Simulation summary

According to HSE06 ΔSCF on r2SCAN+rVV10 geometries, an F atom (bonded to W; one of 4 alike) of intact adsorbed WF6 on clean α-Al₂O₃(0001) (coverage 0.73 per nm²) (remark: not checked against measurements; partly dissociated, with a bond stretched by over 18%; at best metastable, as a reacted form is lower; a bond of the surface opens; less sure, as electrons probably drifted into a level that the hole pulls down) has a core-level F 1s binding-energy shift (relative to F bonded to W in gaseous WF6) of -2.77 eV. At the PBEsol ΔSCF on r2SCAN geometries level, the Fᵢ-Hᵢ complex in quartz (silicon(IV) oxide) (P3₂21) (charge 0, atom: F with 1 Si at 1.62 Å, part of the defect) (remark: such values missed their lab check, which had only other elements) shows a core-level F 1s binding-energy shift (relative to F on O's site at charge +1) of -4.61 eV. At the PBEsol ΔSCF on r2SCAN+rVV10 geometries level, an F atom (bonded to Hf of the surface; F-surface Hf 2.03 Å) of reacted NF3 (split into NO (with O from the slab, with no bond to the surface) and 3 × F (on Hf)) on bare monoclinic HfO2(-111) (coverage 0.76 per nm²) (remark: not checked against measurements; other products may be lower) shows a core-level F 1s binding-energy shift (relative to F bonded to N in gaseous NF3) of -5.53 eV.